Calculated properties

* Pa3TeBr7 (space group P3m1, no. 156): r²SCAN+rVV10 net magnetic moment 0.55 μB per atom
* LaCo5P3 (space group Cmcm): r²SCAN net magnetic moment 0.36 μB per atom
* PuLiRbS3 (space group P2_1/m, no. 11): r²SCAN+rVV10 net magnetic moment 0.67 μB per atom
* PtRh5Mn6 (space group Cmmm, no. 65): r²SCAN net magnetic moment 0.00 μB per atom
* CrAuSrTe3 (space group P2_1/m, no. 11): r²SCAN+rVV10 net magnetic moment 0.00 μB per atom
* MnZn4O5 (space group P3m1, no. 156): r²SCAN+U net magnetic moment 0.00 μB per atom
* ULi2Na3O6 (space group C2/m, no. 12): r²SCAN net magnetic moment 0.08 μB per atom
* BaVSe2S (space group Amm2): r²SCAN net magnetic moment 0.20 μB per atom
* NiNaH3 (space group Pm-3m, no. 221): r²SCAN net magnetic moment 0.00 μB per atom
* KTiBr4 (space group P-1): r²SCAN+U+rVV10 net magnetic moment 0.00 μB per atom
* NpAgBr4 (space group P2/m, no. 10): r²SCAN+rVV10 net magnetic moment 0.67 μB per atom
* TlPuC2O6 (space group C2/c, no. 15): r²SCAN net magnetic moment 0.00 μB per atom
* PdCo2V2 (space group P4/mbm, no. 127): r²SCAN net magnetic moment 0.00 μB per atom
* Ca2MnAl2Si3O13 (space group P21/m): r²SCAN+U net magnetic moment 0.14 μB per atom
* RbFeNbS3 (space group P21/m): r²SCAN net magnetic moment 0.00 μB per atom
* NpScCsSe5 (space group Cmcm, no. 63): r²SCAN+rVV10 net magnetic moment 0.38 μB per atom
* PuPt3Rb2S6 (space group Fmmm, no. 69): r²SCAN+rVV10 net magnetic moment 0.00 μB per atom
* RuFe4Mo (space group F-43m, no. 216): r²SCAN net magnetic moment 1.67 μB per atom
* YMn2Al10 (space group Cmcm): r²SCAN net magnetic moment 0.00 μB per atom
* NpAgBa2S5 (space group Cmc2_1, no. 36): r²SCAN+rVV10 net magnetic moment 0.00 μB per atom
* CePd2Ge (space group Pnma): r²SCAN net magnetic moment 0.26 μB per atom
* NpK3O2F5 (space group I4_1/amd, no. 141): r²SCAN net magnetic moment 0.09 μB per atom
* Al3CrSc2 (space group P6_3/mmc, no. 194): r²SCAN net magnetic moment 0.53 μB per atom
* V2Co3Ru (space group Cmmm): r²SCAN net magnetic moment 0.00 μB per atom
* PuRbGe2Br8 (space group P-1, no. 2): r²SCAN+rVV10 net magnetic moment 0.42 μB per atom
* Co2TaMg (space group Fm-3m, no. 225): r²SCAN net magnetic moment 0.00 μB per atom
* Pt15NiMg4 (space group P4/mmm, no. 123): r²SCAN net magnetic moment 0.00 μB per atom
* MgCoSn2V3(PO4)6 (space group P1): r²SCAN+U net magnetic moment 0.05 μB per atom
* V4S9Br4 (space group P4/nmm, no. 129): r²SCAN+rVV10 net magnetic moment 0.00 μB per atom
* In3YLa5 (space group P6_3/mcm, no. 193): r²SCAN net magnetic moment 0.24 μB per atom
* Mg3ScLa12 (space group P4/mmm, no. 123): r²SCAN net magnetic moment 0.00 μB per atom
* Cu3Ca2Ra2Tl2O10 (space group Imm2, no. 44): r²SCAN net magnetic moment 0.00 μB per atom